When an O atom (bonded to 2 In and 1 Ga; 1.80 Å from the defect) at interstitial H (charge +1; as a hydroxyl; nearest metals In at 2.5 Å, In at 2.7 Å, In at 2.7 Å, Ga at 2.7 Å and Ga at 2.8 Å) in amorphous InGaZnO4 (a-InGaZnO4) is calculated with r2SCAN (remark: such values missed their lab check; a learned potential made the glass), the C_Q(¹⁷O) is 3.09 MHz and the EFG asymmetry parameter η is 0.29.